First-principles data

[MACE-MPA-0 (machine-learned potential)] MgZn3O4 (I4/mmm): formation enthalpy = -1.8 eV/atom
[r2SCAN meta-GGA] cubic GaCoFeHf (F-43m), Zn atom occupying a Ga lattice site, 1 in 8: unit-cell edge length a = 5.959 Å, mean dopant–neighbour distance over the 8 closest atoms = 2.594 Å, relative variation of the volume per atom = 0.049 %
[MACE-MPA-0 (machine-learned potential)] trigonal HfGa2CdO6 (P-3m1): single-crystal elastic constant C44 = 64.04 GPa, Poisson's ratio (Hill) = 0.344, longitudinal acoustic velocity (polycrystalline average) = 5.700 km/s, polycrystalline transverse sound velocity = 2.780 km/s, Debye temperature from elastic constants = 405.0 K
[r2SCAN+D3(BJ)] SbAsAg2Se4 (P2/m): average volume per atom = 22 Å³/atom
[HSE06 hybrid DFT] rhombohedral MnNa2TeO6 (R3), Cr atom occupying a Mn lattice site, 1 in 4 (remark: doubtful): computed largest gap near E_F = 2.563 eV
[r2SCAN+D3(BJ)] trigonal Nb2CSTe (P3m1), Sb atom occupying a Te lattice site, 1 in 7: unit-cell edge length a = 3.328 Å, c lattice constant = 9.138 Å, mean dopant–neighbour distance over the 3 closest atoms = 2.941 Å, relative variation of the volume per atom = 0.205 %
[r2SCAN meta-GGA] rhombohedral Cd7Se6Te (R3m): unit-cell edge length a = 4.381 Å, c lattice constant = 75.08 Å
[DFT-LDA] orthorhombic Ag3PS4 (silver orthothiophosphate) (Pmn2_1), Bi atom occupying a S lattice site (site 2 of 3), 1 in 16 (remark: doubtful: it includes the strain energy of another functional's geometry): substitutional energy = 2.1 eV
[v2-sregTM] rhombohedral Mo2Ti2C3 (R-3m): density of states N(E) averaged over approximately E_F ± 0.4 eV = 0.336 states/eV per atom
[r2SCAN meta-GGA] layered perovskite SRO214 (I4/mmm), Re atom occupying a Ru lattice site, 1 in 5 (remark: doubtful: the cells may be in different spin or electronic states, so their differences needn't come from the stated change): substitutional energy = -2.9 eV
[r2SCAN+SOC] monoclinic LaRb2CsF6 (C2/m), (010) slab, 14.0 Å film: conduction band minimum below the vacuum level = 1.3 eV
[rVV10] CaLaInGa (F-43m): density of states N(E) averaged over approximately E_F ± 0.2 eV = 0.771 states/eV per atom, mean Fermi velocity ⟨v_F⟩ = 4.750 10⁵ m/s